Simulation summary

crystal	system	method	effective CN of Ho	mean bond length of holmium atoms [Å]	effective CN of Zr	mean bond length of zirconium atoms [Å]	effective CN of O	mean bond length of oxygen atoms [Å]
tetragonal (P42/nmc) phase of ZrO2 doped with Ho on 12.5% of cation sites, with 3.12% of the O sites vacant for charge compensation	zero stress, one Zr28Ho4O62 special quasirandom structure (SQS)	r2SCAN+rVV10	7.8	2.333	6.8	2.156	3.5	2.174